Computed values

Compound  Space group  Case  Theory  Remark  Result
SrCaTe4  P4/nbm  -  DFT-PBEsol  -  arithmetic mean of the Voigt and Reuss shear moduli 21.73 GPa; VRH Young's modulus 54.97 GPa; elastic stiffness constant C<sub>11</sub> 65.77 GPa; elastic stiffness constant C<sub>12</sub> 43.24 GPa; elastic stiffness constant C<sub>13</sub> 20.77 GPa; elastic stiffness constant C<sub>33</sub> 56.40 GPa
monoclinic TaCu<sub>5</sub>Au<sub>4</sub>  C2/m, No. 12  -  EAM (force field)  -  arithmetic mean of the Voigt and Reuss shear moduli 30.45 GPa; VRH Young's modulus 84.75 GPa; Voigt-Reuss-Hill Poisson ratio ν<sub>VRH</sub> 0.392; longitudinal wave velocity of the polycrystalline aggregate 3.392 km s⁻¹; polycrystalline shear wave velocity 1.431 km s⁻¹; Θ<sub>D</sub> (elastic) 198.2 K
Pb₄SSeTe₂  Fmmm  -  PET-OMAD-S (machine-learned potential)  -  arithmetic mean of the Voigt and Reuss shear moduli 21.95 GPa; VRH Young's modulus 56.81 GPa; highest Γ-point phonon frequency of the simulation cell 166.0 cm^-1; energy relative to the Pmmm ordering -30.43 meV atom⁻¹; Voigt-Reuss-Hill Poisson ratio ν<sub>VRH</sub> 0.294; longitudinal wave velocity of the polycrystalline aggregate 3.029 km s⁻¹
Sr2Co4CuSb3  P-4m2  -  SevenNet-l3i5 (machine-learned potential)  -  arithmetic mean of the Voigt and Reuss shear moduli 23.43 GPa; VRH Young's modulus 63.65 GPa; elastic stiffness constant C<sub>11</sub> 117.1 GPa; elastic stiffness constant C<sub>12</sub> 31.60 GPa; elastic stiffness constant C<sub>13</sub> 70.00 GPa; elastic stiffness constant C<sub>33</sub> 104.6 GPa
rhombohedral Ag<sub>3</sub>TaS<sub>3</sub>Te  R3m, No. 160  -  MACE-MPA-0 (machine-learned potential)  -  arithmetic mean of the Voigt and Reuss shear moduli 9.70 GPa; VRH Young's modulus 24.88 GPa; elastic stiffness constant C<sub>11</sub> 38.26 GPa; elastic stiffness constant C<sub>12</sub> 14.03 GPa; elastic stiffness constant C<sub>13</sub> 13.56 GPa; elastic stiffness constant C<sub>33</sub> 20.96 GPa
orthorhombic Ca<sub>2</sub>CoCuN<sub>2</sub>  Pmmm, No. 47  -  PET-OMat-S (machine-learned potential)  -  arithmetic mean of the Voigt and Reuss shear moduli 52.70 GPa; VRH Young's modulus 134.5 GPa; Voigt-Reuss-Hill Poisson ratio ν<sub>VRH</sub> 0.276; longitudinal wave velocity of the polycrystalline aggregate 6.357 km s⁻¹; polycrystalline shear wave velocity 3.535 km s⁻¹; Θ<sub>D</sub> (elastic) 473.8 K
hexagonal V<sub>4</sub>C<sub>2</sub>SnPb  P-6m2, No. 187  -  DFT-PBEsol  -  arithmetic mean of the Voigt and Reuss shear moduli 78.71 GPa; VRH Young's modulus 200.9 GPa; elastic stiffness constant C<sub>11</sub> 259.3 GPa; elastic stiffness constant C<sub>12</sub> 102.6 GPa; elastic stiffness constant C<sub>13</sub> 93.84 GPa; elastic stiffness constant C<sub>33</sub> 246.8 GPa
rhombohedral Co<sub>3</sub>AgPt<sub>2</sub>Sb<sub>6</sub>  R-3, No. 148  -  PET-OMat-S (machine-learned potential)  -  arithmetic mean of the Voigt and Reuss shear moduli 44.87 GPa; VRH Young's modulus 118.6 GPa; elastic stiffness constant C<sub>11</sub> 163.0 GPa; elastic stiffness constant C<sub>12</sub> 84.43 GPa; elastic stiffness constant C<sub>13</sub> 77.32 GPa; elastic stiffness constant C<sub>33</sub> 196.3 GPa
tetragonal ScPt<sub>3</sub>Ge  P4mm, No. 99  -  MACE-MPA-0 (machine-learned potential)  -  arithmetic mean of the Voigt and Reuss shear moduli 42.64 GPa; VRH Young's modulus 113.8 GPa; elastic stiffness constant C<sub>11</sub> 169.2 GPa; elastic stiffness constant C<sub>12</sub> 101.4 GPa; elastic stiffness constant C<sub>13</sub> 76.70 GPa; elastic stiffness constant C<sub>33</sub> 184.9 GPa
monoclinic CsBe<sub>2</sub>I<sub>5</sub>  C2, No. 5  -  DFT-PBEsol  -  arithmetic mean of the Voigt and Reuss shear moduli 6.16 GPa; VRH Young's modulus 15.31 GPa; Voigt-Reuss-Hill Poisson ratio ν<sub>VRH</sub> 0.243; longitudinal wave velocity of the polycrystalline aggregate 2.018 km s⁻¹; polycrystalline shear wave velocity 1.175 km s⁻¹
tetragonal YZn<sub>2</sub>Ga<sub>2</sub>  I4/mmm, No. 139  -  PET-OMat-S (machine-learned potential)  -  arithmetic mean of the Voigt and Reuss shear moduli 32.42 GPa; VRH Young's modulus 84.82 GPa; elastic stiffness constant C<sub>11</sub> 105.0 GPa; elastic stiffness constant C<sub>12</sub> 47.32 GPa; elastic stiffness constant C<sub>13</sub> 62.40 GPa; elastic stiffness constant C<sub>33</sub> 113.8 GPa
trigonal Hf<sub>5</sub>SSe<sub>9</sub>  P3m1, No. 156  -  rVV10  -  arithmetic mean of the Voigt and Reuss shear moduli 23.44 GPa; VRH Young's modulus 57.88 GPa; elastic stiffness constant C<sub>11</sub> 114.9 GPa; elastic stiffness constant C<sub>12</sub> 24.20 GPa; elastic stiffness constant C<sub>13</sub> 11.29 GPa
tetragonal Fe<sub>3</sub>Mn<sub>2</sub>  I4/mmm, No. 139  -  MEAM (force field)  -  arithmetic mean of the Voigt and Reuss shear moduli 69.70 GPa; VRH Young's modulus 182.0 GPa; elastic stiffness constant C<sub>11</sub> 210.4 GPa; elastic stiffness constant C<sub>12</sub> 130.7 GPa; elastic stiffness constant C<sub>13</sub> 126.5 GPa; elastic stiffness constant C<sub>33</sub> 217.7 GPa
InGaPSb  P-4m2  -  DFT-PBEsol  -  arithmetic mean of the Voigt and Reuss shear moduli 29.25 GPa; VRH Young's modulus 75.04 GPa; elastic stiffness constant C<sub>11</sub> 101.2 GPa; elastic stiffness constant C<sub>12</sub> 27.16 GPa; elastic stiffness constant C<sub>13</sub> 43.46 GPa; elastic stiffness constant C<sub>33</sub> 87.44 GPa
monoclinic Fe<sub>2</sub>Mn<sub>3</sub>Pd<sub>4</sub>  C2/m, No. 12  -  PET-OMat-S (machine-learned potential)  not the ground state  arithmetic mean of the Voigt and Reuss shear moduli 48.50 GPa; VRH Young's modulus 116.8 GPa; Voigt-Reuss-Hill Poisson ratio ν<sub>VRH</sub> 0.203; longitudinal wave velocity of the polycrystalline aggregate 3.778 km s⁻¹; polycrystalline shear wave velocity 2.305 km s⁻¹; Θ<sub>D</sub> (elastic) 313.0 K
cubic La<sub>2</sub>Si<sub>2</sub>O<sub>7</sub>  Fd-3m, No. 227  -  DFT-PBEsol  -  arithmetic mean of the Voigt and Reuss shear moduli 98.06 GPa; VRH Young's modulus 254.1 GPa; elastic stiffness constant C<sub>11</sub> 317.1 GPa; elastic stiffness constant C<sub>12</sub> 152.0 GPa; elastic stiffness constant C<sub>44</sub> 110.0 GPa
tetragonal Ti<sub>2</sub>FeNi<sub>9</sub>  P4/mmm, No. 123  -  EAM (force field)  -  arithmetic mean of the Voigt and Reuss shear moduli 62.87 GPa; VRH Young's modulus 165.3 GPa; elastic stiffness constant C<sub>11</sub> 197.9 GPa; elastic stiffness constant C<sub>12</sub> 122.1 GPa; elastic stiffness constant C<sub>13</sub> 129.1 GPa; elastic stiffness constant C<sub>33</sub> 183.0 GPa
rhombohedral B<sub>5</sub>P<sub>2</sub>AsSb<sub>2</sub>  R3m, No. 160  12% unlike-species pairs, R3m ordering  PET-OMAD-S (machine-learned potential)  -  arithmetic mean of the Voigt and Reuss shear moduli 92.45 GPa; VRH Young's modulus 223.9 GPa; elastic stiffness constant C<sub>11</sub> 260.4 GPa; elastic stiffness constant C<sub>12</sub> 65.99 GPa; elastic stiffness constant C<sub>13</sub> 53.86 GPa; elastic stiffness constant C<sub>33</sub> 293.7 GPa
AuNiF6  P-3  -  PET-OMat-S (machine-learned potential)  -  arithmetic mean of the Voigt and Reuss shear moduli 14.36 GPa; VRH Young's modulus 36.04 GPa; highest Γ-point phonon frequency of the simulation cell 543.1 cm^-1; energy relative to the R-3 ordering 43.03 meV atom⁻¹; Voigt-Reuss-Hill Poisson ratio ν<sub>VRH</sub> 0.255; longitudinal wave velocity of the polycrystalline aggregate 2.842 km s⁻¹
rhombohedral Zn<sub>8</sub>SeTe<sub>7</sub>  R3m, No. 160  -  MACE-MPA-0 (machine-learned potential)  -  arithmetic mean of the Voigt and Reuss shear moduli 20.77 GPa; VRH Young's modulus 54.24 GPa; elastic stiffness constant C<sub>11</sub> 80.08 GPa; elastic stiffness constant C<sub>12</sub> 33.24 GPa; elastic stiffness constant C<sub>13</sub> 26.80 GPa; elastic stiffness constant C<sub>33</sub> 85.59 GPa
cubic CaCu  Pm-3m, No. 221  -  PET-OMAD-S (machine-learned potential)  -  arithmetic mean of the Voigt and Reuss shear moduli 20.72 GPa; VRH Young's modulus 53.43 GPa; elastic stiffness constant C<sub>11</sub> 64.56 GPa; elastic stiffness constant C<sub>12</sub> 31.06 GPa; elastic stiffness constant C<sub>44</sub> 23.89 GPa; Voigt-Reuss-Hill Poisson ratio ν<sub>VRH</sub> 0.289
tetragonal Ti<sub>5</sub>WZn<sub>2</sub>  I4/mmm, No. 139  -  PET-OMAD-S (machine-learned potential)  doubtful: the cell is unstable against strain in DFT  arithmetic mean of the Voigt and Reuss shear moduli 24.72 GPa; VRH Young's modulus 69.46 GPa; elastic stiffness constant C<sub>11</sub> 203.0 GPa; elastic stiffness constant C<sub>12</sub> 64.87 GPa; elastic stiffness constant C<sub>13</sub> 106.0 GPa; elastic stiffness constant C<sub>33</sub> 140.5 GPa
tetragonal TaRh  P4/mmm, No. 123  -  PET-OMat-S (machine-learned potential)  -  arithmetic mean of the Voigt and Reuss shear moduli 67.20 GPa; VRH Young's modulus 183.4 GPa; elastic stiffness constant C<sub>11</sub> 340.7 GPa; elastic stiffness constant C<sub>12</sub> 141.7 GPa; elastic stiffness constant C<sub>13</sub> 185.4 GPa; elastic stiffness constant C<sub>33</sub> 332.3 GPa
cubic RhCoAl<sub>2</sub>  Fm-3m, No. 225  -  MACE-MPA-0 (machine-learned potential)  -  arithmetic mean of the Voigt and Reuss shear moduli 103.0 GPa; VRH Young's modulus 262.3 GPa; elastic stiffness constant C<sub>11</sub> 299.9 GPa; elastic stiffness constant C<sub>12</sub> 138.4 GPa; elastic stiffness constant C<sub>44</sub> 121.3 GPa; Voigt-Reuss-Hill Poisson ratio ν<sub>VRH</sub> 0.273
TaTi7N4  P3m1  -  MACE-MPA-0 (machine-learned potential)  -  arithmetic mean of the Voigt and Reuss shear moduli 69.94 GPa; VRH Young's modulus 186.7 GPa; elastic stiffness constant C<sub>11</sub> 364.0 GPa; elastic stiffness constant C<sub>12</sub> 98.94 GPa; elastic stiffness constant C<sub>13</sub> 97.90 GPa; elastic stiffness constant C<sub>33</sub> 380.8 GPa
rhombohedral Cs<sub>3</sub>K<sub>2</sub>AgSb<sub>2</sub>  R-3m, No. 166  -  MACE-MPA-0 (machine-learned potential)  -  arithmetic mean of the Voigt and Reuss shear moduli 7.39 GPa; VRH Young's modulus 19.21 GPa; elastic stiffness constant C<sub>11</sub> 26.71 GPa; elastic stiffness constant C<sub>12</sub> 10.56 GPa; elastic stiffness constant C<sub>13</sub> 7.09 GPa; elastic stiffness constant C<sub>33</sub> 43.11 GPa
TaNbC2  C2/m  C2/m order  PET-OMAD-S (machine-learned potential)  -  arithmetic mean of the Voigt and Reuss shear moduli 146.6 GPa; VRH Young's modulus 376.4 GPa; highest Γ-point phonon frequency of the simulation cell 688.0 cm^-1; energy relative to the Cm ordering 1.079 meV atom⁻¹; Voigt-Reuss-Hill Poisson ratio ν<sub>VRH</sub> 0.284; longitudinal wave velocity of the polycrystalline aggregate 6.567 km s⁻¹
CoIn2  Fm-3m  on the lattice of PdIn2  PET-OMat-S (machine-learned potential)  -  arithmetic mean of the Voigt and Reuss shear moduli 22.01 GPa; VRH Young's modulus 56.18 GPa; elastic stiffness constant C<sub>11</sub> 73.91 GPa; elastic stiffness constant C<sub>12</sub> 25.77 GPa; elastic stiffness constant C<sub>44</sub> 20.73 GPa; Voigt-Reuss-Hill Poisson ratio ν<sub>VRH</sub> 0.276
triclinic C<sub>17</sub>Fe<sub>5</sub>PdO<sub>16</sub>  P-1, No. 2  -  rVV10  -  arithmetic mean of the Voigt and Reuss shear moduli 4.54 GPa; VRH Young's modulus 12.04 GPa; Voigt-Reuss-Hill Poisson ratio ν<sub>VRH</sub> 0.327
tetragonal MnCuNi<sub>2</sub>Al<sub>4</sub>  P4/mmm, No. 123  -  MACE-MPA-0 (machine-learned potential)  -  arithmetic mean of the Voigt and Reuss shear moduli 57.36 GPa; VRH Young's modulus 149.0 GPa; elastic stiffness constant C<sub>11</sub> 239.2 GPa; elastic stiffness constant C<sub>12</sub> 47.51 GPa; elastic stiffness constant C<sub>13</sub> 111.7 GPa; elastic stiffness constant C<sub>33</sub> 123.4 GPa
orthorhombic MgHgSeTe  Pmm2, No. 25  -  DFT-PBEsol  -  arithmetic mean of the Voigt and Reuss shear moduli 13.30 GPa; VRH Young's modulus 36.18 GPa; Voigt-Reuss-Hill Poisson ratio ν<sub>VRH</sub> 0.360; longitudinal wave velocity of the polycrystalline aggregate 3.224 km s⁻¹; polycrystalline shear wave velocity 1.508 km s⁻¹
tetragonal Co<sub>3</sub>Pd<sub>5</sub>  P4/mmm, No. 123  -  MEAM (force field)  -  arithmetic mean of the Voigt and Reuss shear moduli 105.7 GPa; VRH Young's modulus 279.1 GPa; elastic stiffness constant C<sub>11</sub> 376.4 GPa; elastic stiffness constant C<sub>12</sub> 180.2 GPa; elastic stiffness constant C<sub>13</sub> 206.0 GPa; elastic stiffness constant C<sub>33</sub> 403.7 GPa